an N vacancy with added H near the interface of SiO2 on the polar faces of Al0.25Ga0.75N, 1.3 Å into the Al0.25Ga0.75N from interface 1, the metal face, (0001), of Al0.25Ga0.75N against SiO2 by HSE06 (remark: one site in one model; its depth differs with its charge; this method missed its lab check) -> isotropic Ga-69 hyperfine coupling of the atom with the most spin (charge state -1) 4419.9 MHz
Ge on Ga's site with added H near the interface of SiO2 on the polar faces of GaN, 3.2 Å inside GaN from interface 1, SiO2/GaN on the (0001) Ga face by HSE06 (remark: one site in one model; this method missed its lab check) -> isotropic Ga-69 hyperfine coupling of the atom with the most spin (charge state +1) 4079.3 MHz